Within ωB97M-V/SMD//B3LYP-D4, the intermediate in the aqueous cleavage of the Ge-Ge bond of Ge(GeH3)(OH)2-GeH3 (a cluster model of germanium) by HF (2 further explicit waters, etchant at 1 mol/L, direct path with no adduct; at this point: with the bond broken and a new group on the center) is found to have an IAO net charge q(Ge) of the central atom of 1.40 e, a net atomic charge of the leaving Ge from IAO population analysis of -0.30 e and a WBI(Ge–F, new bond) of 0.61.
Within ωB97M-V/SMD//B3LYP-D4, the second transition state in the aqueous cleavage of the Ge-Si bond of GeH2(SiH3)-SiH3 (a cluster model of SiGe) by F⁻ (1 further explicit water, etchant at 1 mol/L, direct path with no adduct; at this point: H transfer) is found to have an IAO net charge q(Ge) of the central atom of 0.69 e and a net atomic charge of the leaving Si from IAO population analysis of -0.02 e.
Within ωB97M-V/SMD//B3LYP-D4, the third transition state in the aqueous cleavage of the Ge-Ge bond of GeH(OH)2-GeH3 (a cluster model of germanium) by NH2O⁻ (3 further explicit waters, etchant at 1 mol/L, associative path; at this point: H transfer) is found to have an IAO net charge q(Ge) of the central atom of 1.44 e and a net atomic charge of the leaving Ge from IAO population analysis of -0.07 e.